First-principles data

Within r2SCAN, tetragonal YCuOS in P4/nmm, no. 129 is found to have a mean atomic volume of 15 Å^3/atom.